Formula; Symmetry; System; Theory; Remark; Result
double perovskite Ba2MgWO6; Fm-3m, cubic; neutral V_Ba defect, periodic cell with 30 atoms; r²SCAN; doubtful; "net spin magnetic moment per cell 1.998 μB; largest atomic spin magnetic moment 0.182 μB"
HfSnSSe3; P3m1, trigonal; Br_Se defect (site 2 of 3), dopant: Br, 8.33%; r2SCAN+rVV10; doubtful; "net spin magnetic moment per cell 0.334 μB; largest atomic spin magnetic moment 0.059 μB"
Sn3Ge3N8; R3, rhombohedral; C_N defect (next to 3 Ge), 1-in-16 replacement; PBEsol; -; "net spin magnetic moment per cell 1 μB; largest atomic spin magnetic moment 0.355 μB"
monoclinic HfO2; P21/c; Cu substituting for Hf, 1 in 8; PW91; -; "net spin magnetic moment per cell 1.01 μB; largest atomic spin magnetic moment 0.376 μB"
ε-FeSi; P213; neutral Fe vacancy, 32-atom cell; PBEsol; -; "net spin magnetic moment per cell 2.001 μB; largest atomic spin magnetic moment 0.518 μB"
Ga2SeS; P3m1, trigonal; neutral Ga_Se defect (site 4 of 4), periodic cell with 48 atoms; PBEsol+D3; doubtful; "net spin magnetic moment per cell 0.003 μB; largest atomic spin magnetic moment 0.001 μB"
SnGeO4; P2/c; neutral Sn vacancy, 24-atom cell; PBEsol; -; "net spin magnetic moment per cell 4 μB; largest atomic spin magnetic moment 0.528 μB"
bct C; I4/mmm, tetragonal; neutral F_i defect, periodic cell with 32 atoms; LDA; doubtful: the moment doesn't fit the electron count, so bands are partly filled on this k-mesh; "net spin magnetic moment per cell 0.562 μB; largest atomic spin magnetic moment 0.056 μB"
LiCuBr2; Pmn2_1, orthorhombic; Cd_Cu defect, dopant: Cd, 12.5%; PBE; doubtful; net spin magnetic moment per cell 0.926 μB
HfZrTi2O8; Cmm2, orthorhombic; P_O defect (site 2 of 4), dopant: P, 12.5%; PBE; -; "net spin magnetic moment per cell 1 μB; largest atomic spin magnetic moment 0.828 μB"
InBF4; Pnma, orthorhombic; neutral V_F defect (site 2 of 3), periodic cell with 24 atoms; revPBE; -; "net spin magnetic moment per cell 1 μB; largest atomic spin magnetic moment 0.108 μB"
LiGeTaO5; C2/c, monoclinic; Bi_Ge defect, 1-in-4 replacement; rSCAN; -; "net spin magnetic moment per cell 1 μB; largest atomic spin magnetic moment 0.210 μB"
Hf3ZrO8; I-42m, tetragonal; neutral H_i defect, periodic cell with 24 atoms; LDA; doubtful; "net spin magnetic moment per cell 0.000 μB; largest atomic spin magnetic moment 0.000 μB"
AlB5N6; Cm, monoclinic; neutral V_N defect (site 6 of 6), periodic cell with 36 atoms; LDA; -; "net spin magnetic moment per cell 0.943 μB; largest atomic spin magnetic moment 0.085 μB"
GeSiS2Se2; P1; Br substituting for Se, 1 in 12; r²SCAN; -; "net spin magnetic moment per cell 1 μB; largest atomic spin magnetic moment 0.243 μB"
CdZn3O4; P3m1, trigonal; neutral V_Cd defect, periodic cell with 32 atoms; PBE; doubtful: the moment doesn't fit the electron count, so bands are partly filled on this k-mesh; "net spin magnetic moment per cell 1.81 μB; largest atomic spin magnetic moment 0.367 μB"